| Compound | Method | Remark | Activation energy from the adsorbed reactant [eV] |
|---|---|---|---|
| SiCl₂N(C(CH₃)(NCH(CH₃)₂))(CH(CH₃)₂)* → SiClN(C(CH₃)(NCH(CH₃)₂))(CH(CH₃)₂)* + Cl* on the Co/Si-terminated CoSi₂(110) surface | RPBE//rev-vdW-DF2 | the saddle has no imaginary mode on a rigid slab | 0.47 |